DFT results

crystal	case	method	remark	coverage-induced change in adsorption energy from the clean surface (positive if weaker) [eV]
AlH3(N(CH3)3) adsorbed on Mo(110) precovered with 5.3 Br per nm²	slab area 1.12 × 10⁻¹⁴ cm² per cell	optB88-vdW//rev-vdW-DF2	the same calculation in rev-vdW-DF2 missed its lab check on clean surfaces; the layer rearranges into a higher form than its reference, and a lower one may exist; it may split as it lands; an adsorbed state may be short-lived	0.63
atomic H adsorbed on Ru(10-15) precovered with 1.8 PhEt per nm²	1.69 nm² cell, PhEt: ethylbenzene	RPBE//rev-vdW-DF2	the same calculation in rev-vdW-DF2 missed its lab check on clean surfaces; the clean surface's cell may differ in width	0.12